Computed values

Formula	System	Functional	Remark	Result
Mo(110) slab, initially bare, with H surface coverage of 10.7 atoms per square nanometre	cell area 0.84 nm²	r2SCAN+rVV10	this method missed its lab check on level shifts	work function 4.68 eV; change in surface work function compared with the surface before modification 0.02 eV
InGaZnO4 (amorphous)	O atom (bonded to 3 Ga and 1 Zn; 2.54 Å from the defect) at interstitial H (charge +1; as a hydroxyl; nearest metals Ga at 2.4 Å, In at 2.6 Å, Ga at 2.8 Å, Ga at 2.9 Å and Zn at 3.0 Å)	DFT (r2SCAN)	not checked against measurements; a learned potential made the glass; includes a lasting rearrangement of the glass; without the cell's charged background, about 0.2 eV higher per unit of positive charge; with the core hole its sign may differ	O 1s XPS binding energy shift (initial-state approximation) referenced to the mean of all O sites in the defect-free film 0.25 eV; O 1s binding energy shift in the initial-state approximation, relative to the same atom without the defect -0.10 eV
otherwise clean Si(001)-2×1 with its in-plane lattice constant strained by +3.0%	reaction GeH3* → GeH2* + H* (decomposition of an adsorbed fragment; the group's H moves to a surface Si atom that is two bonds from its site, and its Ge atom bonds to a surface Si atom that is bonded to its site) at the two atoms of one dimer (Si-GeH3 and Si-H), surface supercell of 2.51 nm²	transition-state theory on RPBE//r2SCAN+rVV10	r2SCAN+rVV10 missed its lab check on barriers; a bare dimer is flat rather than buckled in some state; on this stretched face a flat dimer may be lower; the path was followed in a higher electronic state	log10 of k in 1/s for the activated step at a temperature of 400 °C 7.2; log10 of k in 1/s for the activated step at a temperature of 600 °C 8.3; log10 of k in 1/s for the activated step at a temperature of 800 °C 9.1; log10 of k in 1/s for the activated step at a temperature of 1000 °C 9.6
MoO2Cl2 on the bare (0001) facet of hexagonal La2O3	0.83 intact molecules per nm²	r2SCAN+rVV10	-	adsorption-induced deformation energy of the surface 0.77 eV; adsorbate contribution to the deformation energy 1.49 eV; interaction energy between the deformed adsorbate and the deformed surface -4.87 eV; E_ads,nl (nonlocal dispersion part of the adsorption energy) -0.42 eV; zero-point vibrational energy difference upon adsorption 0.03 eV; highest harmonic wavenumber of the adsorbate 937 cm-1
a-Si3N4 with 4.3 NH2/nm² and 4.3 NH/nm²	reaction RuO4 → RuO4* (in which the surface's Si-N bond parts) at a full inhibitor layer of methanesulfonic acid (bound by MeSO3H + NH2* → CH3SO3* + NH3; 3.4 per nm²), 1.16 nm² periodic slab, gas held at 10 Pa	transition-state theory on HSE06-D3(BJ)//r2SCAN+rVV10	not checked against measurements; a structure isn't fully relaxed; from a constrained structure, not a true saddle; its edge-sharing tetrahedra may be unusually reactive; its electronic state is in doubt; one patch of a glass that a learned potential made; other bonds change too; the slab has a lower form; with estimated vibrations	log10 k_fwd (k_fwd in s⁻¹, adsorbed reactant) at 250 °C -30.5
amorphous SiO2 with 4.1 OH/nm²	SnCl4 adsorbed, supercell area of 1.45 nm²	ωB97M-V//r2SCAN+rVV10	not checked against measurements; one patch of a glass that a learned potential made; the slab has a lower form	adsorption energy of the intact molecule, negative when bound -0.75 eV
In-Ga-Zn oxide (amorphous, 4:1:1 metal atomic ratio)	O vacancy (charge +1; the missing O was bonded to 4 In; nearest metals In at 2.2 Å, In at 2.2 Å, In at 2.3 Å, In at 2.7 Å and In at 3.8 Å)	hybrid DFT (HSE06)	not checked against measurements; a learned potential made the glass; it may ionize in a larger cell	E(q) − [E(q+1) + E(q−1)]/2 (positive means charge state q is never stable) 1.21 eV
wurtzite GaN with Li on 12.5% of the cation sites and Si on 25% of the cation sites	stress-free, one quasi-random Ga30Si12Li6N48 cell	DFT (r2SCAN)	the same calculation in r2SCAN+rVV10 missed its lab check	optical dielectric constant normal to the c-axis 4.97; ε_zz^∞ (z ∥ c) 5.14
corundum (Al2O3)	molybdenum at an interstitial site, most stable configuration of each charge state	hybrid DFT (HSE06)	the supercell may bias an open shell's anisotropy; not checked against measurements	lowest principal elastic dipole moment at charge +2 and E_F = E_v (positive sign: defect expands the lattice) 23.6 eV; intermediate principal value of the force dipole tensor (elastic dipole, positive for dilation of the crystal) in the +2 charge state, E_F at the valence band top 23.6 eV; largest eigenvalue of the defect force-dipole tensor at charge +2, with the Fermi level at the valence band edge (positive when the defect expands the lattice) 44.8 eV
P42/nmc-phase ZrO2 whose cation sites are 3.12% Mg and whose O sites are 1.56% vacant, the vacancies compensating the dopant	coherent with the (111) plane of the polar phase at 0% biaxial strain, in its own most stable orientation, one SQS supercell (Zr31MgO63)	DFT (r2SCAN)	not checked against measurements	⟨ε_∞⟩ 5.00
Cl_S defect in a free-standing 2H-WS2 monolayer	-	rev-vdW-DF2	-	thermodynamically stable charge state with the Fermi level at mid-gap 1 e
gaseous In(OiPr)2⁻	singlet, anion of: diisopropoxoindium	ωB97X-D3(BJ)	-	shortest In–O bond length (central atom to ligand) 2.108 Å; longest center-to-ligand In–O distance 2.152 Å; angle O-In-O 96 degrees